First-principles data

compound; system; theory; remark; ETS − E(site⁰) − E(H2, gas) [eV]
regular near-interface Hf-O bond for (100)-oriented orthorhombic Hf0.5Zr0.5O2 on amorphous Al2O3; 0.0 Å into the amorphous Al2O3 from interface 1, total charge 0, reaction: among the atoms of Hf-O + H2, a step that breaks Hf-O and H-H and forms Zr-H, Al-H and O-H; DFT-HSE06; "one path at one site in one model; a more direct path may be much lower; more than one step, with one saddle converged; not checked against measurements"; 2.28
oxygen vacancy near the a-Y2O3/a-SiO2 interface; 1.3 Å into the amorphous Y2O3 from interface 1, total charge 0, reaction: among the atoms of the O vacancy + H2, a step that breaks Y-O, Y-H, Y-O and Y-H and forms Y-H, Y-O, Y-H and Y-H; DFT-r2SCAN; "one path at one site in one model; a more direct path may be much lower; an end point may not be fully relaxed; more than one step, with one saddle converged; not checked against measurements"; -0.55